Computed values

Crystal; Space group; Method; Result
monoclinic Y₂Nb₄Ga₃C₃; C2/c, no. 15; r²SCAN; "electrons per atom (filled shells, Y 4d) 2.0; electrons per atom (filled shells, Nb 4d) 4.0; band centre from the Fermi level (filled shells, Nb 4d) -3.07 eV; electrons per atom (filled shells, Ga 4s) 1.1; band centre from the Fermi level (filled shells, Ga 4s) -6.77 eV; electrons per atom (filled shells, Ga 4p) 2.3"
orthorhombic Ti₃CoIr₂GaAl₂; Amm2, no. 38; r²SCAN; "electrons per atom (filled shells, Ti 3d) 2.8; band centre from the Fermi level (filled shells, Ti 3d) -2.16 eV; electrons per atom (filled shells, Co 3d) 8.0; band centre from the Fermi level (filled shells, Co 3d) -1.79 eV; electrons per atom (filled shells, Ir 5d) 8.0; band centre from the Fermi level (filled shells, Ir 5d) -3.32 eV"
orthorhombic silver thiophosphate; Pmn2₁, no. 31; r²SCAN; "electrons per atom (filled shells, Ag 4d) 9.8; band centre from the valence band top (filled shells, Ag 4d) -3.33 eV; electrons per atom (filled shells, P 3p) 2.8; electrons per atom (filled shells, S 3p) 4.7; band centre from the valence band top (filled shells, S 3p) -3.43 eV"
tetragonal Ba₂Mg₄InGa₃; P-4m2, no. 115; r²SCAN; "electrons per atom (filled shells, Ga 4s) 1.6; band centre from the Fermi level (filled shells, Ga 4s) -5.79 eV; electrons per atom (filled shells, Ga 4p) 3.3; band centre from the Fermi level (filled shells, Ga 4p) -1.37 eV"
Cs2BaSn2Se4; C2/m; r²SCAN+rVV10; "electrons per atom (filled shells, Cs 5p) 6.0; band centre from the valence band top (filled shells, Cs 5p) -9.09 eV; electrons per atom (filled shells, Ba 5p) 6.0; band centre from the valence band top (filled shells, Ba 5p) -12.98 eV; electrons per atom (filled shells, Sn 5s) 1.7; band centre from the valence band top (filled shells, Sn 5s) -6.25 eV"
rhombohedral ScHf₄Zr₃N₈; R-3m, no. 166; r²SCAN; "electrons per atom (filled shells, N 2p) 4.2; band centre from the Fermi level (filled shells, N 2p) -5.50 eV"
orthorhombic VWMo; Amm2, no. 38; r²SCAN; "electrons per atom (filled shells, V 3d) 3.9; band centre from the Fermi level (filled shells, V 3d) -1.62 eV; electrons per atom (filled shells, W 5d) 5.0; band centre from the Fermi level (filled shells, W 5d) -2.57 eV; electrons per atom (filled shells, Mo 4d) 5.3; band centre from the Fermi level (filled shells, Mo 4d) -2.54 eV"
orthorhombic TaNbC; Pnma, no. 62; r²SCAN; "electrons per atom (filled shells, Ta 5d) 3.8; band centre from the Fermi level (filled shells, Ta 5d) -2.74 eV; electrons per atom (filled shells, Nb 4d) 4.0; band centre from the Fermi level (filled shells, Nb 4d) -2.78 eV; electrons per atom (filled shells, C 2p) 3.2; band centre from the Fermi level (filled shells, C 2p) -4.48 eV"
monoclinic ScPd₈Ag₂; C2/m, no. 12; r²SCAN; "electrons per atom (filled shells, Sc 3d) 1.6; band centre from the Fermi level (filled shells, Sc 3d) -2.64 eV; electrons per atom (filled shells, Pd 4d) 9.4; band centre from the Fermi level (filled shells, Pd 4d) -2.37 eV; electrons per atom (filled shells, Ag 4d) 9.8; band centre from the Fermi level (filled shells, Ag 4d) -4.28 eV"
IrPdB; Fdd2; r²SCAN; "electrons per atom (filled shells, Ir 5d) 7.8; band centre from the Fermi level (filled shells, Ir 5d) -3.72 eV; electrons per atom (filled shells, Pd 4d) 9.2; band centre from the Fermi level (filled shells, Pd 4d) -2.86 eV; electrons per atom (filled shells, B 2p) 2.5; band centre from the Fermi level (filled shells, B 2p) -4.99 eV"
cubic HfRhCuGa; F-43m, no. 216; r²SCAN; "electrons per atom (filled shells, Hf 5d) 3.0; band centre from the Fermi level (filled shells, Hf 5d) -2.96 eV; electrons per atom (filled shells, Rh 4d) 8.3; band centre from the Fermi level (filled shells, Rh 4d) -2.91 eV; electrons per atom (filled shells, Cu 3d) 9.7; band centre from the Fermi level (filled shells, Cu 3d) -3.62 eV"
triclinic C₃₅H₃₃NO₄S; P1, no. 1; r²SCAN+rVV10; "electrons per atom (filled shells, N 2p) 3.5; band centre from the valence band top (filled shells, N 2p) -4.32 eV; electrons per atom (filled shells, S 3p) 1.5; band centre from the valence band top (filled shells, S 3p) -7.16 eV"
cubic Ce₆PuCoTl₂; Fm-3m, no. 225; r²SCAN; "electrons per atom (filled shells, Pu 5f) 6.0; band centre from the Fermi level (filled shells, Pu 5f) -0.74 eV; electrons per atom (filled shells, Co 3d) 7.9; band centre from the Fermi level (filled shells, Co 3d) -2.08 eV; electrons per atom (filled shells, Tl 6s) 1.4; band centre from the Fermi level (filled shells, Tl 6s) -6.23 eV"
trigonal K₃Ti₂NbO₈; P-3m1, no. 164; r²SCAN; "electrons per atom (filled shells, K 3p) 6.0; band centre from the valence band top (filled shells, K 3p) -11.58 eV; electrons per atom (filled shells, Ti 3d) 2.1; band centre from the valence band top (filled shells, Ti 3d) -2.25 eV; electrons per atom (filled shells, Nb 4d) 2.5; band centre from the valence band top (filled shells, Nb 4d) -3.77 eV"
monoclinic NiInTiS₃; P2₁/m, no. 11; r²SCAN; "electrons per atom (filled shells, Ni 3d) 8.7; band centre from the Fermi level (filled shells, Ni 3d) -2.05 eV; electrons per atom (filled shells, In 5s) 1.7; band centre from the Fermi level (filled shells, In 5s) -3.39 eV; electrons per atom (filled shells, In 5p) 1.0; electrons per atom (filled shells, Ti 3d) 2.7"
triclinic C₁₃H₁₂O₂; P-1, no. 2; r²SCAN+rVV10; "electrons per atom (filled shells, C 2p) 2.8; band centre from the valence band top (filled shells, C 2p) -4.81 eV; electrons per atom (filled shells, H 1s) 0.7; band centre from the valence band top (filled shells, H 1s) -5.55 eV; electrons per atom (filled shells, O 2p) 4.7; band centre from the valence band top (filled shells, O 2p) -3.56 eV"
monoclinic YAlTe₂; Pm, no. 6; r²SCAN+rVV10; "electrons per atom (filled shells, Y 4d) 2.1; band centre from the valence band top (filled shells, Y 4d) -3.39 eV; electrons per atom (filled shells, Al 3p) 1.8; electrons per atom (filled shells, Te 5s) 1.7; band centre from the valence band top (filled shells, Te 5s) -12.31 eV; electrons per atom (filled shells, Te 5p) 4.4"
tetragonal La₂Ru₄Ge₃P; P4mm, no. 99; r²SCAN; "electrons per atom (filled shells, Ge 4s) 1.3; band centre from the Fermi level (filled shells, Ge 4s) -9.26 eV; electrons per atom (filled shells, Ge 4p) 2.7; band centre from the Fermi level (filled shells, Ge 4p) -3.44 eV; electrons per atom (filled shells, P 3p) 3.4; band centre from the Fermi level (filled shells, P 3p) -4.70 eV"
BaLu2Si3O10; P21/m; r²SCAN; "electrons per atom (filled shells, Ba 5p) 5.9; band centre from the valence band top (filled shells, Ba 5p) -10.33 eV; electrons per atom (filled shells, Lu 5d) 1.2; band centre from the valence band top (filled shells, Lu 5d) -2.92 eV; electrons per atom (filled shells, Lu 4f) 14; band centre from the valence band top (filled shells, Lu 4f) -1.47 eV"
Ba2AlSbS5; Pnma; r²SCAN+rVV10; "electrons per atom (filled shells, Ba 5p) 6.0; band centre from the valence band top (filled shells, Ba 5p) -11.93 eV; electrons per atom (filled shells, Al 3p) 1.8; electrons per atom (filled shells, Sb 5s) 1.8; band centre from the valence band top (filled shells, Sb 5s) -7.64 eV; electrons per atom (filled shells, Sb 5p) 2.4"
tetragonal GaSnO₂F; P4mm, no. 99; r²SCAN; "electrons per atom (filled shells, Ga 4s) 0.5; band centre from the valence band top (filled shells, Ga 4s) -7.32 eV; electrons per atom (filled shells, Ga 4p) 0.7; band centre from the valence band top (filled shells, Ga 4p) -5.25 eV; electrons per atom (filled shells, Sn 5s) 1.6; band centre from the valence band top (filled shells, Sn 5s) -3.75 eV"
hexagonal La₃AuGa₃Ge₂; P-62m, no. 189; r²SCAN; "electrons per atom (filled shells, Ga 4s) 1.2; band centre from the Fermi level (filled shells, Ga 4s) -6.24 eV; electrons per atom (filled shells, Ga 4p) 2.0; band centre from the Fermi level (filled shells, Ga 4p) -3.07 eV; electrons per atom (filled shells, Ge 4s) 1.3; band centre from the Fermi level (filled shells, Ge 4s) -8.37 eV"
Cs3Mn2Br2Cl5; I4/mmm; r²SCAN+U+rVV10; "electrons per atom (filled shells, Cl 3p) 5.7; band centre from the valence band top (filled shells, Cl 3p) -1.84 eV"
triclinic Cu₅FeCl₁₂; P-1, no. 2; r²SCAN+U+rVV10; "electrons per atom (filled shells, Cu 3d) 9.3; band centre from the valence band top (filled shells, Cu 3d) -3.95 eV; electrons per atom (filled shells, Fe 3d) 6.2; band centre from the valence band top (filled shells, Fe 3d) -3.48 eV; electrons per atom (filled shells, Cl 3p) 5.5; band centre from the valence band top (filled shells, Cl 3p) -2.82 eV"